| Crystal | Symmetry | Theory | Resistivity–mean free path product along the worst axis [×10⁻¹⁶ Ω m²] |
|---|---|---|---|
| Sr2Au7Sn | P-4m2 | r2SCAN meta-GGA | 36.1 |